[DFT-r2SCAN] rhombohedral LiBeVO4 [R3, rhombohedral]: electronic contribution to the dielectric constant from r2SCAN = 3.35
[DFT-r2SCAN] rhombohedral NaHgAs7O18 [R3m, rhombohedral]: electronic contribution to the dielectric constant from r2SCAN = 3.92
[DFT-r2SCAN] monoclinic Hg2Ga2S5 [C2, monoclinic]: electronic contribution to the dielectric constant from r2SCAN = 6.40
[DFT-r2SCAN] hexagonal LuCuO2 [P63/mmc, hexagonal]: electronic contribution to the dielectric constant from r2SCAN = 4.80